Simulation summary

Calculations on Sc5O2N3 (Immm) with DFT (r2SCAN) yield a modulus of rigidity (G) of 149 GPa and a modulus of elasticity in tension of 359 GPa.